At the PBEsol level, Ta2Si in Pnma shows a N(E) within ~0.4 eV of EF of 0.360 states/eV per atom.
According to PBEsol, a neutral missing silver atom in Pd2AgSn in #123 (32 atoms/cell) has a N(E) within ~0.4 eV of EF of 0.453 states/eV per atom.
According to PBEsol, BIn3Sb2As2 in #35 has a N(E) within ~0.4 eV of EF of 0.164 states/eV per atom.
According to r²SCAN, a neutral missing gallium atom in Sc2CuGa2 in #127 (30 atoms/cell) has a N(E) within ~0.4 eV of EF of 0.599 states/eV per atom.